First-principles data

We ran r2SCAN meta-GGA on H at an interstitial site in a-SnO₂ (q = -1, O–H group with O–Sn = 2.09, 2.21 Å and H···O = 1.47 Å to the next O) (remark: a learned potential made the glass; this method's wavenumbers just missed their lab check) and found that its harmonic O-H stretch wavenumber is 2433 cm-1, its O-H bond length is 1.035 Å and its Bader charge of H is 0.63 e.
When hydrogen interstitial (H_i) in amorphous In-Si oxide with In:Si = 5:1 (charge -1, H bonded to an O whose In neighbours lie at 2.16, 2.24, 2.41 Å, next O at 1.75 Å from the H) is calculated with r2SCAN meta-GGA (remark: a learned potential made the glass; this method's wavenumbers just missed their lab check), the harmonic O-H stretch wavenumber is 3218 cm-1, the O-H bond length is 0.989 Å and the Bader charge of H is 0.60 e.